Simulation summary

Cu₂TiO₃ (Pccm) / r²SCAN+U / shear modulus μ 21 GPa / modulus of elasticity in tension 61 GPa
Zn3(AsO4)2 (P21/c) / DFT (r2SCAN) / shear modulus μ 27 GPa / modulus of elasticity in tension 73 GPa
Li₅Zn₂N₃ (R3m) / DFT (r2SCAN) / shear modulus μ 39 GPa / modulus of elasticity in tension 98 GPa
zincite (zinc(II) oxide) / DFT (r2SCAN) / shear modulus μ 42 GPa / modulus of elasticity in tension 115 GPa; vs measured: shear modulus = 45 GPa (hexagonal, polycrystal, 293 K), Young's modulus = 127 GPa (ceramic, 298 K, extrapolated to zero porosity)
Y₃Ge₄ (Cmcm) / r²SCAN+rVV10 / shear modulus μ 56 GPa / modulus of elasticity in tension 137 GPa
InAl₃O₆ (Pna2₁) / DFT (r2SCAN) / shear modulus μ 77 GPa / modulus of elasticity in tension 200 GPa
Al35O3N33 (P3m1) / DFT (r2SCAN) / shear modulus μ 124 GPa / modulus of elasticity in tension 309 GPa
LaPt₃Be₂ (Cmmm) / DFT (r2SCAN) / shear modulus μ 47 GPa / modulus of elasticity in tension 127 GPa
magnesium bismuthate (Bi₂MgO₆) (Pbcn) / DFT (r2SCAN) / shear modulus μ 57 GPa / modulus of elasticity in tension 146 GPa
KTa₃Si₆N₁₂ (P6̄2m) / r²SCAN+rVV10 / shear modulus μ 61 GPa / modulus of elasticity in tension 155 GPa
K₂PdSi₅S₁₂ (I4/mcm) / DFT (r2SCAN) / shear modulus μ 8 GPa / modulus of elasticity in tension 21 GPa
RbYTi₂O₆ (P4/mmm) / r²SCAN+rVV10 / shear modulus μ 44 GPa / modulus of elasticity in tension 113 GPa